DFT results

B2GP-PLYP-D3(BJ)//ωB97X-D3(BJ) run on gaseous AlMe(OH2), name: aqua(methyl)aluminium (remark: not checked against measurements; more diffuse functions might bind the anion more; the ion is at best metastable; a dipole-bound anion wouldn't show in this basis) finished: adiabatic electron affinity (AEA) with the anion as a loose complex of fragments = -0.03 eV
r2SCAN+rVV10 run on alpha-SnO in P4/nmm, interstitial Si finished: net atomic charge of Si from Bader analysis, defect charge state +1 = 2.56 e